Task: estimate the DFT-HSE06 result for a Si dangling bond (backed by three O) with added S near the interface of SiO2 on Si0.75Ge0.25(110) strained to Si (z = 4.3 Å into amorphous SiO2, with z = 0 at interface 2) (remark: one site in one model; a lower structure may be missing; this method missed its lab check).
Answer: energy of the 0/-1 transition level relative to the valence-band edge of Si0.75Ge0.25 0.38 eV

Task: estimate the TASK result for Ge_i near the HfO2/SiO2/Si0.75Ge0.25(001) interface (Si0.75Ge0.25 strained to Si) (7.0 Å into the Si0.75Ge0.25 from interface 4, the lower (001) face of Si0.75Ge0.25 against SiO2, bonded to 2 Ge + 4 Si at charge +2, bonded to 3 Si at charge -2) (remark: one site in one model; one charge is only metastable; the same calculation in HSE06 missed its lab check).
Answer: energy of the +1/0 transition level relative to the valence-band edge of Si0.75Ge0.25 -0.12 eV